PW6B95-D3(BJ)//ωB97X-D3(BJ) run on product complex (PC) for the silylation MoO₂F₂(g) + SiH₂Cl₂(g) → MoO₂(SiHCl₂)F(g) + HF(g), singlet (remark: not checked against measurements) finished: relative enthalpy ΔH at 298 K (isolated reactants taken as zero) = 80.0 kJ/mol
PBE0-D3(BJ)//ωB97X-D3(BJ) run on intermediate of the gas-phase ligand exchange ScCp3 + AlH3 → ScHCp2 + AlH2Cp, singlet, with both the old and the new bonds (remark: not checked against measurements) finished: relative enthalpy ΔH at 298 K (isolated reactants taken as zero) = -129.9 kJ/mol
PBE0-D3(BJ)//ωB97X-D3(BJ) run on an intermediate of the gas-phase reaction HCl + Si(NH2)4 → NH3 + SiCl(NH2)3, singlet, whose only reacting bonds are the old Si-N and the new H-N; second reactant: a molecular model of an amino group; surface modeled: silicon nitride (remark: not checked against measurements) finished: relative enthalpy ΔH at 298 K (isolated reactants taken as zero) = -46.4 kJ/mol
r2SCAN-D4//ωB97X-D3(BJ) run on an intermediate of the gas-phase ligand exchange NbI5 + AlH(CH3)2 → NbHI4 + Al(CH3)2I, singlet, with both the old and the new bonds (remark: not checked against measurements) finished: relative enthalpy ΔH at 298 K (isolated reactants taken as zero) = -128.8 kJ/mol
PW6B95-D3(BJ)//ωB97X-D3(BJ) run on gas-phase ligand-exchange intermediate (reactants In(CH₃)₃ + AlI₃, products In(CH₃)₂I + Al(CH₃)I₂), singlet, with both the old and the new bonds, off the path (remark: not checked against measurements) finished: relative enthalpy ΔH at 298 K (isolated reactants taken as zero) = -123.8 kJ/mol
PW6B95-D3(BJ)//ωB97X-D3(BJ) run on product complex of the gas-phase silylation Co(tmeda)Cl2 + SiH4 → Co(tmeda)(SiH3)Cl + HCl, quartet; tmeda: tetramethylethylenediamine (remark: not checked against measurements) finished: relative enthalpy ΔH at 298 K (isolated reactants taken as zero) = 117.1 kJ/mol
r2SCAN-D4//ωB97X-D3(BJ) run on the product complex of the gas-phase abstraction TiBr4 + SiH3 → TiBr3 + SiH3Br, doublet (remark: not checked against measurements) finished: relative enthalpy ΔH at 298 K (isolated reactants taken as zero) = -76.0 kJ/mol
ωB97M-V//ωB97X-D3(BJ) run on entrance-channel complex of Si(OCH₃)₃(CH₂CH₂CH₃)(g) + SiF(OH)(OSiH₃)₂(g) → Si(OCH₃)₂(CH₂CH₂CH₃)(OSiF(OSiH₃)₂)(g) + CH₃OH(g), singlet; second reactant: a molecular model of a silanol beside a fluoride; surface modeled: silica (remark: not checked against measurements) finished: relative enthalpy ΔH at 298 K (isolated reactants taken as zero) = -54.2 kJ/mol